DFT (PBE) predicts that NbMoB4 (No. 71) (remark: doubtful: it includes the strain energy of another functional's geometry) has an energy of mixing from NbB2 and MoB2 in the P6/mmm structure of -3.644 meV/atom.